Crystal & Symmetry & Case & Functional & Remark & Weakest principal component of the ¹H hyperfine interaction [MHz] & ¹H principal hyperfine coupling constant (intermediate in magnitude) [MHz] & Largest-magnitude principal value of the ¹H hyperfine tensor [MHz] \\
\hline
HZO & Pc, monoclinic & Al$_{Hf}$-H$_{i}$ associate, polar orthorhombic phase, Hf and Zr in alternate (001) planes, charge +1, spin 1/2, about C1 symmetry, nucleus: H with 1 O at 0.98 Å and 1 Zr at 2.45 Å, part of the defect, 3.08 Å from the atom with the most spin & hybrid DFT (HSE06) & a lower, rearranged state exists & 0.08 & -6.12 & 9.55 \\